Computed values

crystal & case & functional & bond length from Ti to the ligand's alcohol O [Å] & smallest bond length r(Ti–O) to a ligand carboxyl group [Å] & max r(Ti–O) for bound carboxyl O [Å] & shortest Ti–OH bond length [Å] & longest Ti–OH bond [Å] & Ti–O$_w$ bond distance [Å] \\
\hline
[Ti(C$_6$H$_5$O$_7$)(OH)$_2$(H$_2$O)]- (solvent: water) & distorted octahedral, singlet, ligand bound by 1 alcohol O and 2 carboxyl O, protonated at carboxyl O; ligand, in any protonation state: citrate & B3LYP-D4/C-PCM with no outer waters & 1.854 & 2.038 & 2.174 & 1.833 & 1.856 & 2.156 \\